compound	system	theory	result
first transition state in the aqueous cleavage of the Si-O bond of Si(CH3)(OH)2-OSiH3 (a cluster model of a low-k organosilicate) by HF with H3PO4	3 further explicit waters, etchant at 1 mol/L, its parts already together, associative path; at this point: Si-F forms and H transfer	ωB97M-V/SMD//B3LYP-D4	Wiberg bond index of the Si–O bond to the leaving group 0.64; intrinsic atomic orbital (IAO) charge on the Si center 1.81 e; charge of the departing O atom in the intrinsic atomic orbital basis -1.03 e; WBI of the forming Si–F bond 0.22
3rd TS of Si-O scission in SiO2 wet etching (etchant NH3, water solvent, cluster model SiF3-OSi(OH)3)	3 further explicit waters, etchant at 1 mol/L, associative path; at this point: 2 H transfers	ωB97M-V/SMD//B3LYP-D4	Wiberg bond index of the Si–O bond to the leaving group 0.58; intrinsic atomic orbital (IAO) charge on the Si center 1.92 e; charge of the departing O atom in the intrinsic atomic orbital basis -1.03 e
the first intermediate in the aqueous cleavage of the Si-O bond of Si(OH)2F-OSiH3 (a cluster model of SiO2) by acid hydrolysis with H3O⁺	6 further explicit waters, etchant at 1 mol/L, associative path; at this point: adduct	ωB97M-V/SMD//B3LYP-D4	Wiberg bond index of the Si–O bond to the leaving group 0.69; intrinsic atomic orbital (IAO) charge on the Si center 1.93 e; charge of the departing O atom in the intrinsic atomic orbital basis -1.02 e
the intermediate in the aqueous cleavage of the Si-O bond of Si(OH)3-OAl(OH)2(H2O) (a cluster model of a silicate of Al) by OH⁻	3 further explicit waters, etchant at 1 mol/L, associative path; at this point: adduct	ωB97M-V/SMD//B3LYP-D4	Wiberg bond index of the Si–O bond to the leaving group 0.38; intrinsic atomic orbital (IAO) charge on the Si center 1.88 e; charge of the departing O atom in the intrinsic atomic orbital basis -0.88 e
second transition state in the aqueous cleavage of the Si-O bond of Si(OH)2-O in the ring Si(OH)2O(Si(OH)2O)2 (a cluster model of strained SiO2) by OH⁻	3 further explicit waters, etchant at 1 mol/L, associative path; at this point: Si-O breaks	ωB97M-V/SMD//B3LYP-D4	Wiberg bond index of the Si–O bond to the leaving group 0.28; intrinsic atomic orbital (IAO) charge on the Si center 1.89 e; charge of the departing O atom in the intrinsic atomic orbital basis -1.05 e
second transition state in the aqueous cleavage of the Si-O bond of Si(OSiH3)(OH)2-OSiH3 (a cluster model of SiO2) by NH2OH (by its O)	3 further explicit waters, etchant at 1 mol/L, associative path; at this point: Si-O breaks	ωB97M-V/SMD//B3LYP-D4	Wiberg bond index of the Si–O bond to the leaving group 0.21; intrinsic atomic orbital (IAO) charge on the Si center 1.89 e; charge of the departing O atom in the intrinsic atomic orbital basis -1.03 e
second intermediate in the aqueous cleavage of the Si-O bond of Si(NH2)3-OSiH3 (a cluster model of silicon oxynitride) by HF	3 further explicit waters, etchant at 1 mol/L, associative path; at this point: adduct	ωB97M-V/SMD//B3LYP-D4	Wiberg bond index of the Si–O bond to the leaving group 0.65; intrinsic atomic orbital (IAO) charge on the Si center 1.78 e; charge of the departing O atom in the intrinsic atomic orbital basis -1.03 e
third intermediate in the aqueous cleavage of the Si-O bond of Si-OH at a corner of the cage Si4O6, whose other corners bear H (a cluster model of SiO2) by HF	3 further explicit waters, etchant at 1 mol/L, associative path; at this point: adduct	ωB97M-V/SMD//B3LYP-D4	Wiberg bond index of the Si–O bond to the leaving group 0.40; intrinsic atomic orbital (IAO) charge on the Si center 1.86 e; charge of the departing O atom in the intrinsic atomic orbital basis -0.69 e; Wiberg bond index (WBI) for the new Si-F bond 0.53
the first intermediate in the aqueous cleavage of the Si-O bond of SiF3-OSiH3 (a cluster model of SiO2) by HCl	3 further explicit waters, etchant at 1 mol/L, its parts already together, associative path; at this point: adduct	ωB97M-V/SMD//B3LYP-D4	Wiberg bond index of the Si–O bond to the leaving group 0.71; intrinsic atomic orbital (IAO) charge on the Si center 2.04 e; charge of the departing O atom in the intrinsic atomic orbital basis -1.03 e
first intermediate in the aqueous cleavage of the Si-O bond of Si(OH)3-OH by NH3	3 further explicit waters, etchant at 1 mol/L, associative path; at this point: adduct	ωB97M-V/SMD//B3LYP-D4	Wiberg bond index of the Si–O bond to the leaving group 0.59; intrinsic atomic orbital (IAO) charge on the Si center 1.86 e; charge of the departing O atom in the intrinsic atomic orbital basis -0.90 e; Wiberg bond index (WBI) for the new Si-N bond 0.40
second intermediate in the aqueous cleavage of the Si-O bond of Si(OH)2-O in the ring Si(OH)2O(SiH2O)3 (a cluster model of SiO2) by acid hydrolysis with H3O⁺	3 further explicit waters, etchant at 1 mol/L, associative path; at this point: adduct	ωB97M-V/SMD//B3LYP-D4	Wiberg bond index of the Si–O bond to the leaving group 0.37; intrinsic atomic orbital (IAO) charge on the Si center 1.89 e; charge of the departing O atom in the intrinsic atomic orbital basis -0.84 e
reaction intermediate for Si–O bond cleavage by OH⁻ in the SiO2 cluster model Si(OH)3-OSiF3 in aqueous solution	3 further explicit waters, etchant at 1 mol/L, associative path; at this point: adduct	ωB97M-V/SMD//B3LYP-D4	Wiberg bond index of the Si–O bond to the leaving group 0.44; intrinsic atomic orbital (IAO) charge on the Si center 1.87 e; charge of the departing O atom in the intrinsic atomic orbital basis -1.05 e
intermediate in the aqueous cleavage of the Si-O bond of Si(OSiH3)2(SiH3)-OSiH3 (a cluster model of silicon's native oxide) by acid hydrolysis with H3O⁺	3 further explicit waters, etchant at 1 mol/L, associative path; at this point: adduct	ωB97M-V/SMD//B3LYP-D4	Wiberg bond index of the Si–O bond to the leaving group 0.40; intrinsic atomic orbital (IAO) charge on the Si center 1.46 e; charge of the departing O atom in the intrinsic atomic orbital basis -0.85 e
intermediate in the aqueous cleavage of the Si-O bond of Si(OH)3-OTi(OH)3 (a cluster model of a silicate of Ti) by water	3 further explicit waters, in pure water, associative path; at this point: adduct	ωB97M-V/SMD//B3LYP-D4	Wiberg bond index of the Si–O bond to the leaving group 0.52; intrinsic atomic orbital (IAO) charge on the Si center 1.87 e; charge of the departing O atom in the intrinsic atomic orbital basis -0.79 e
second intermediate in the aqueous cleavage of the Si-O bond of Si(OSiH3)2(OH)-OSiH3 (a cluster model of SiO2) by water (helped by F⁻)	3 further explicit waters, etchant at 1 mol/L, associative path; at this point: adduct	ωB97M-V/SMD//B3LYP-D4	Wiberg bond index of the Si–O bond to the leaving group 0.52; intrinsic atomic orbital (IAO) charge on the Si center 1.85 e; charge of the departing O atom in the intrinsic atomic orbital basis -1.01 e
first intermediate in the aqueous cleavage of the Si-O bond of Si(OSiH3)F2-OSiH3 (a cluster model of SiO2) by acid hydrolysis with H3O⁺	3 further explicit waters, etchant at 1 mol/L, associative path; at this point: adduct	ωB97M-V/SMD//B3LYP-D4	Wiberg bond index of the Si–O bond to the leaving group 0.72; intrinsic atomic orbital (IAO) charge on the Si center 1.99 e; charge of the departing O atom in the intrinsic atomic orbital basis -1.02 e